Computed values

Q: What does PBEsol give for the V_Sc^0 defect (13-fold site) in trigonal Sc-Pt-Sn compound Sc6PtSn2 in P31m, #157 (27-atom cell, chemical potentials of the pure elements)?
A: The defect formation energy is 2.0 eV.

Task: estimate the PET-MAD-S 1.6 (machine-learned potential) result for the V_Ta^0 defect (site 3 of 3) in monoclinic zirconium tantalum carbide (Zr3Ta5C8) in C2/m, #12 (48-atom cell, chemical potentials of the pure elements).
Answer: defect formation energy 7.0 eV

Task: estimate the r2SCAN result for a neutral Pd vacancy in PdSbF6 in Fm-3m (32-atom cell, from the pure elements).
Answer: defect formation energy -1.1 eV

Q: What does PET-OMAD-S (machine-learned potential) give for the Pd_i^0 defect in hexagonal Ca-Pd-Al compound CaPd4Al6 in P-6m2, #187 (33-atom cell, chemical potentials of the pure elements)?
A: The defect formation energy is 0.4 eV.

Task: estimate the HSE06 result for the V_Hf^0 defect in tetragonal Hf-Pt-In-Bi compound Hf2Pt2InBi in I-42d, #122 (24-atom cell, chemical potentials of the pure elements) (remark: doubtful: it includes the strain energy of another functional's geometry).
Answer: defect formation energy 4.1 eV

Q: What does SevenNet-l3i5 (machine-learned potential) give for the V_Al^0 defect (site 5 of 5) in monoclinic Ni-Al compound Ni2Al9 in P21/c, #14 (44-atom host supercell, Al-rich regime)?
A: The defect formation energy is 0.9 eV.

Q: What does SevenNet-l3i5 (machine-learned potential) give for the Na_i^0 defect in orthorhombic sodium bismuth hafnium oxide (NaBiHf2O6) in Imm2, #44 (30-atom cell, chemical potentials of the pure elements)?
A: The defect formation energy is 1.3 eV.

Q: What does HSE06 give for the V_Ni^0 defect (site 1 of 3) in orthorhombic Pt-Ni-Al compound PtNi5Al6 in Pmmm, #47 (24-atom cell, chemical potentials of the pure elements) (remark: doubtful: it includes the strain energy of another functional's geometry)?
A: The defect formation energy is 1.2 eV.

Task: estimate the SevenNet-0 (machine-learned potential) result for the B_i^0 defect in tetragonal Mg-Pt-Ga compound MgPt5Ga in P4/mmm, #123 (28-atom cell, chemical potentials of the pure elements).
Answer: defect formation energy -0.2 eV

Task: estimate the r2SCAN result for a neutral O vacancy (site 4 of 4) in CaZrTi2O7 in C2 (33-atom cell, from the pure elements).
Answer: defect formation energy 6.2 eV

Task: estimate the r2SCAN result for a neutral Sc vacancy (11-fold site) in Sc5Ga2Si in Fmmm (32-atom cell, from the pure elements).
Answer: defect formation energy 2.1 eV

Q: What does r²SCAN+D3(BJ) give for a neutral Se vacancy in Ba2CdSe2F2 in P-4m2 (28-atom cell, from the pure elements)?
A: The defect formation energy is 3.5 eV.

Task: estimate the r2SCAN result for the V_F^0 defect in orthorhombic NaHF2 in Pnnm, #58 (32-atom cell, chemical potentials of the pure elements).
Answer: defect formation energy 6.5 eV

Task: estimate the r2SCAN result for the Al_P^0 defect (site 3 of 4) in orthorhombic indium aluminum phosphide (In5AlP6) in Pmm2, #25 (24-atom cell, chemical potentials of the pure elements).
Answer: defect formation energy 3.0 eV

Task: estimate the SevenNet-l3i5 (machine-learned potential) result for a neutral Au vacancy (10-fold site) in Au4In2Sb in P21/m (28-atom cell, from the pure elements).
Answer: defect formation energy 0.4 eV

Task: estimate the PBEsol result for the B_i^0 defect in tetragonal barium ruthenium rhodium phosphide (BaRuRhP2) in I-4m2, #119 (25-atom cell, chemical potentials of the pure elements).
Answer: defect formation energy 1.0 eV

Task: estimate the r²SCAN+rVV10 result for the V_Ni^0 defect in rhombohedral Rh-Ni-Al compound Rh2NiAl4 in R-3m, #166 (28-atom cell, chemical potentials of the pure elements).
Answer: defect formation energy 1.6 eV

Q: What does MACE-MPA-0+D3(BJ) (machine-learned potential) give for the V_Ru^0 defect in monoclinic RuK2F2Cl4 in C2/m, #12 (36-atom cell, chemical potentials of the pure elements)?
A: The defect formation energy is 5.5 eV.

Task: estimate the r2SCAN result for the Ga_i^0 defect in monoclinic zinc gallium tin nitride (ZnGa6SnN8) in Pm, #6 (32-atom cell, chemical potentials of the pure elements).
Answer: defect formation energy 6.3 eV

Task: estimate the HSE06 result for the N_i^0 defect in hexagonal Zr5Sb3P in P63/mcm, #193 (36-atom cell, chemical potentials of the pure elements) (remark: doubtful: it includes the strain energy of another functional's geometry).
Answer: defect formation energy 0.6 eV

Q: What does vdW-DF-C09 give for the As_i^0 defect in monoclinic Ga6NP2As3 in C2, #5 (36-atom cell, chemical potentials of the pure elements) (remark: doubtful: it includes the strain energy of another functional's geometry)?
A: The defect formation energy is 3.7 eV.

Q: What does MACE-MPA-0 (machine-learned potential) give for the V_Sc^0 defect (14-fold site) in rhombohedral Sc-Pd-Ag compound Sc3Pd4Ag in R-3m, #166 (32-atom cell, chemical potentials of the pure elements)?
A: The defect formation energy is 2.4 eV.

Task: estimate the r²SCAN+D3(BJ) result for the Se_S^0 defect in orthorhombic W3NbS2Se6 in Imm2, #44 (24-atom cell, chemical potentials of the pure elements).
Answer: defect formation energy 0.5 eV

Task: estimate the HSE06 result for a neutral Al vacancy (site 1 of 9) in Pt5NiAl9 in P3m1 (45-atom cell, from the pure elements) (remark: doubtful: it includes the strain energy of another functional's geometry).
Answer: defect formation energy 2.6 eV